crystal, space group, theory, net magnetization [μ_B/atom]
cubic Cu3AgNa4F12, #204, r²SCAN+U, 0.10